{"compound": "clean GaSb(110) surface", "system": "reaction Ga(C2H5)3(g) → Ga(C2H5)2* + C2H5* (dissociative adsorption; Ga(C2H5)2 goes to the Sb atom and C2H5 to the Ga atom) at two bonded surface atoms (bare Ga and bare Sb), 1.58 nm² cell", "method": "r2SCAN+rVV10", "R(Ga-Sb) in the transition-state geometry, new bond [Å]": 2.70, "R(C-Ga) in the transition-state geometry, new bond [Å]": 2.14, "R(Ga-C) in the transition-state geometry, bond broken [Å]": 2.48, "lower bound on the imaginary frequency of the transition state [cm^-1]": 36}